amorphous In-Zn mixed oxide with a molar In-to-Zn ratio of 1:5, Zn atom (with a share of the trapped electrons; neighbours O at 2.00, 2.04 and 2.07 Å; nearest metal Zn at 2.82 Å; 1.68 Å from the defect) at an O vacancy (charge 0; the missing O was bonded to 4 Zn; nearest metals Zn at 1.7 Å, Zn at 1.8 Å, Zn at 1.9 Å, Zn at 2.1 Å and Zn at 3.2 Å) by HSE06 ΔSCF on r²SCAN geometries (remark: not checked against measurements; a learned potential made the glass; it may ionize in a larger cell) -> core-level Zn 2p binding-energy shift (relative to its element's mean in the defect-free film) 0.07 eV
amorphous Ga-Zn mixed oxide with a molar Ga-to-Zn ratio of 1:2, Zn atom (with a share of the trapped electrons; neighbours O at 1.98, 2.01 and 2.09 Å; nearest metal Ga at 2.46 Å; 1.54 Å from the defect) at an O vacancy (charge 0; the missing O was bonded to 1 Ga and 2 Zn; nearest metals Ga at 1.5 Å, Zn at 1.5 Å, Zn at 1.9 Å, Ga at 3.0 Å and Zn at 3.3 Å) by HSE06 ΔSCF on r²SCAN geometries (remark: not checked against measurements; a learned potential made the glass) -> core-level Zn 2p binding-energy shift (relative to its element's mean in the defect-free film) -0.15 eV
amorphous In-Zn mixed oxide with a molar In-to-Zn ratio of 1:2, Zn atom (neighbours O at 1.92, 1.93 and 1.94 Å; H at 1.64 Å; nearest metal In at 2.92 Å; 1.64 Å from the defect) at an O vacancy holding one H (charge +1; as H on metal; the missing O was bonded to 2 In and 1 Zn; nearest metals Zn at 1.8 Å, In at 2.0 Å, In at 2.3 Å, In at 3.2 Å and Zn at 3.5 Å) by HSE06 ΔSCF on r²SCAN geometries (remark: not checked against measurements; a learned potential made the glass; without the cell's charged background, about 0.2 eV higher per unit of positive charge) -> core-level Zn 2p binding-energy shift (relative to its element's mean in the defect-free film) 0.30 eV
amorphous Ga-Zn mixed oxide with a molar Ga-to-Zn ratio of 1:1, Zn atom (neighbours O at 1.93, 1.98, 2.23 and 2.36 Å; H at 1.69 Å; nearest metal Zn at 2.74 Å; 1.69 Å from the defect) at interstitial H (charge -1; as H on metal; nearest metals Zn at 1.7 Å, Zn at 1.7 Å, Zn at 2.8 Å, Zn at 3.1 Å and Ga at 3.2 Å) by r²SCAN ΔSCF (remark: not checked against measurements; a learned potential made the glass; usually not the lowest form at this charge; without the cell's charged background, about 0.2 eV higher per unit of positive charge) -> core-level Zn 2p binding-energy shift (relative to its element's mean in the defect-free film) 0.02 eV
amorphous In-Zn mixed oxide with a molar In-to-Zn ratio of 1:1, Zn atom (neighbours O at 1.95, 1.98 and 2.02 Å; H at 1.62 Å; nearest metal Zn at 2.78 Å; 1.62 Å from the defect) at an O vacancy holding one H (charge -1; as H on metal; the missing O was bonded to 1 In and 2 Zn; nearest metals Zn at 1.7 Å, Zn at 1.9 Å, In at 2.1 Å, Zn at 3.3 Å and Zn at 3.5 Å) by r²SCAN ΔSCF (remark: not checked against measurements; a learned potential made the glass; it may ionize in a larger cell; metals trap two of the electrons, and in HSE06 such forms are almost never as stable as charge +1; without the cell's charged background, about 0.2 eV higher per unit of positive charge) -> core-level Zn 2p binding-energy shift (relative to its element's mean in the defect-free film) 0.40 eV
amorphous Ga-Zn mixed oxide with a molar Ga-to-Zn ratio of 5:1, nearest metal to an H on metal at interstitial H (charge -1) by LAK ΔSCF on r²SCAN geometries (remark: not checked against measurements; a learned potential made the glass; without the cell's charged background, about 0.2 eV higher per unit of positive charge; some sites include a lasting rearrangement of the glass; most sites probably have a lower form) -> core-level Zn 2p binding-energy shift (relative to its element's mean in the defect-free film, lowest of 6 sites where that is Zn) -0.36 eV, core-level Zn 2p binding-energy shift (relative to its element's mean in the defect-free film, highest of 6 sites where that is Zn) 0.63 eV
low-density amorphous InGaZnO4 (4.75 g/cm³), Zn atom (neighbours O at 1.94, 1.94 and 2.03 Å; H at 1.62 Å; nearest metal Ga at 2.84 Å; 1.62 Å from the defect) at an O vacancy holding one H (charge -1; as H on metal; the missing O was bonded to 3 In; nearest metals In at 1.7 Å, In at 1.7 Å, In at 2.2 Å, Zn at 3.1 Å and Zn at 3.3 Å) by LAK ΔSCF on r²SCAN geometries (remark: not checked against measurements; a learned potential made the glass; it may ionize in a larger cell; metals trap two of the electrons, and in HSE06 such forms are almost never as stable as charge +1; without the cell's charged background, about 0.2 eV higher per unit of positive charge) -> core-level Zn 2p binding-energy shift (relative to its element's mean in the defect-free film) -0.02 eV
c-diindium trioxide, Si_In-Zn_In pair, charge 0, on the In site with 6 O at 2.13 to 2.23 Å, atom: Zn with 5 O at 2.02 to 2.19 Å, part of the defect by HSE06 ΔSCF on r²SCAN geometries (remark: such values missed their lab check, which had only other elements) -> core-level Zn 2p binding-energy shift (relative to Zn on In's site at charge -1) 0.66 eV
zincblende zinc monoselenide, V_Se-H_i pair, charge +1, atom: Zn with 1 H at 1.78 Å and 3 Se at 2.45 to 2.55 Å, 1.8 Å from the defect by HSE06 ΔSCF on r²SCAN geometries (remark: such values missed their lab check, which had only other elements) -> core-level Zn 2p binding-energy shift (relative to the perfect crystal) 0.54 eV
amorphous In-Ga-Zn-O (In:Ga:Zn = 1:3:6), Zn atom (neighbours O at 1.98, 2.00 and 2.05 Å; H at 1.62 Å; nearest metal Zn at 3.00 Å; 1.62 Å from the defect) at an O vacancy with one H 2.9 Å away (charge -1; as H on metal; the missing O was bonded to 1 Ga and 2 Zn; the metals nearest to the vacant site are Ga at 1.5 Å, Zn at 1.7 Å, Zn at 1.8 Å, Zn at 2.7 Å and Ga at 3.3 Å) by HSE06 ΔSCF on r²SCAN geometries (remark: not checked against measurements; a learned potential made the glass; metals trap two of the electrons, and in HSE06 such forms are almost never as stable as charge +1; without the cell's charged background, about 0.2 eV higher per unit of positive charge) -> core-level Zn 2p binding-energy shift (relative to its element's mean in the defect-free film) -0.03 eV
wurtzite AlN [P63mc], Ga on Al's site next to Zn on Al's site, charge -1, atom: Zn with 4 N at 2.01 to 2.03 Å, part of the defect by PBEsol ΔSCF on r²SCAN geometries (remark: such values missed their lab check, which had only other elements) -> core-level Zn 2p binding-energy shift (relative to Zn on Al's site at charge -1) -0.01 eV
amorphous In-Ga-Zn-O (In:Ga:Zn = 4:2:3), metal with a share of the trapped electrons at an O vacancy holding one H (charge -1; with two electrons trapped on metals) by LAK ΔSCF on r²SCAN geometries (remark: not checked against measurements; a learned potential made the glass; without the cell's charged background, about 0.2 eV higher per unit of positive charge; most sites may ionize in a larger cell; most sites are probably less stable than at charge +1) -> core-level Zn 2p binding-energy shift (relative to its element's mean in the defect-free film, mean over 5 sites where that is Zn) -0.13 eV, core-level Zn 2p binding-energy shift (relative to its element's mean in the defect-free film, lowest of 5 sites where that is Zn) -0.39 eV, core-level Zn 2p binding-energy shift (relative to its element's mean in the defect-free film, highest of 5 sites where that is Zn) 0.12 eV
amorphous Ga-Zn mixed oxide with a molar Ga-to-Zn ratio of 2:1, Zn atom (neighbours O at 1.87, 1.89 and 1.91 Å; nearest metal Ga at 2.91 Å; 3.47 Å from the defect) at an O vacancy (charge +2; the missing O was bonded to 3 Ga; nearest metals Ga at 1.9 Å, Ga at 1.9 Å, Ga at 2.1 Å, Ga at 3.2 Å and Zn at 3.5 Å) by r²SCAN ΔSCF (remark: not checked against measurements; a learned potential made the glass; includes a lasting rearrangement of the glass; without the cell's charged background, about 0.2 eV higher per unit of positive charge) -> core-level Zn 2p binding-energy shift (relative to its element's mean in the defect-free film) 0.65 eV
model 2 of an amorphous SiO2 film on amorphous InGaZnO4, Zn atom (bonded to 3 O at 1.94 to 2.01 Å and 1 N at 2.01 Å; bonded to the added N; 2.3 Å into the amorphous InGaZnO4 from the interface) at N on O's site with added H (charge +6; 0.2 Å into the amorphous InGaZnO4 from the interface) in a stack by PBEsol ΔSCF on HSE06 geometries (remark: atoms' shifts narrowly missed their lab check; one small model of the interface; includes a wider rearrangement of the stack; an unsure alignment; a final state kept from drawing electrons into an empty level) -> core-level Zn 2p binding-energy shift (relative to the same atom without the defect) 1.22 eV, initial-state part of the Zn 2p shift (relative to the same atom without the defect) 1.42 eV, final-state (screening) part of the Zn 2p shift (relative to the same atom without the defect) -0.20 eV
amorphous Ga-Zn mixed oxide with a molar Ga-to-Zn ratio of 1:5, Zn atom (with a share of the trapped electrons; neighbours O at 1.79, 1.83 and 2.50 Å; nearest metal Zn at 2.81 Å; 2.21 Å from the defect) at an O vacancy (charge 0; the missing O was bonded to 1 Ga and 2 Zn; nearest metals Ga at 1.5 Å, Zn at 1.5 Å, Zn at 2.2 Å, Zn at 3.2 Å and Zn at 3.6 Å) by r²SCAN ΔSCF (remark: not checked against measurements; a learned potential made the glass) -> core-level Zn 2p binding-energy shift (relative to its element's mean in the defect-free film) 0.64 eV
amorphous In-Zn oxide (In:Zn = 2:1), Zn atom (neighbours O at 1.91, 1.92, 1.93 and 2.16 Å; nearest metal Zn at 2.71 Å; 2.91 Å from the defect) at an O vacancy (charge +2; the missing O was bonded to 3 In and 1 Zn; nearest metals In at 2.3 Å, In at 2.5 Å, In at 2.6 Å, In at 2.8 Å and Zn at 2.9 Å) by HSE06 ΔSCF on r²SCAN geometries (remark: not checked against measurements; a learned potential made the glass; includes a lasting rearrangement of the glass; without the cell's charged background, about 0.2 eV higher per unit of positive charge) -> core-level Zn 2p binding-energy shift (relative to its element's mean in the defect-free film) 0.09 eV